Calculated properties

According to DFT-r2SCAN, a (113)-oriented orthorhombic Bi4O4Se3 surface (No. 38) has a surface formation energy of 0.39 J/m2.
According to DFT-r2SCAN, TaNb (Cmmm) has a D_calc of 12.60 g/cm3, a formation energy ΔEcp relative to the most competing phases of 9 meV/atom, a cohesive energy of 7.19 eV/atom and a DOS(EF) of 1.34 per eV per atom.